Computed values

1. MoTaN in P4/nmm: r2SCAN+rVV10+SOC near-Fermi-level density of states (DOS, window half-width ≈ 0.2 eV) 0.464 states/eV per atom
2. ordered GaSb0.75P0.25 in P-43m, -4.5% uniaxial deformation along [111]: WC near-Fermi-level density of states (DOS, window half-width ≈ 0.2 eV) 0.045 states/eV per atom